DFT results

At the MACE-MPA-0 (machine-learned potential) level, zinc incorporated on the germanium sublattice in GeMo4Si2V (C2/c) (1 in 4) shows a substitution energy E_sub of -0.16 eV.
According to r2SCAN, Ir substituting for Rh (12-fold site) in LaRh6Sn4 (P-6m2) (1 in 18) has a density of states within about 0.4 eV of the Fermi energy of 0.459 states/eV per atom.
According to PET-MAD-S 1.6 (machine-learned potential), neutral copper on the arsenic site (3-fold site) in As4Cu2Sr3Zn2 (P-3m1) (33-atom cell, from the pure elements) has a formation energy E_f of 3.47 eV.
At the r2SCAN level, HfLuN4Sc3 (Cm) shows a Sc–neighbour distance averaged over the 5 closest atoms of 2.277 Å and a Lu–neighbour distance averaged over the 5 closest atoms of 2.306 Å.
According to r2SCAN, the (110) InRu4Sc5 surface (P4/mmm) (9.1 Å film) has an E_surf of 1.85 J/m^2.
According to PBEsol+DMFT, S7Se3Sn4Ti (P3m1) has a max. long-lived d moment (PM state) of 0.000 Bohr magnetons and a largest instantaneous d-electron local moment of 1.431 Bohr magnetons.
At the mBEEF level, neutral aluminum on the rhodium site in Al3Hf2NiRh2Ti (Amm2) (27-atom cell, from the pure elements) (remark: doubtful: it includes the strain energy of another functional's geometry) shows a formation energy E_f of 1.49 eV.
According to HISS, a (100)-oriented film of CuFePd2 (about 8 Å thick ({110} on the underlying tetragonal axes)) has a calculated bandgap of 0.00 eV.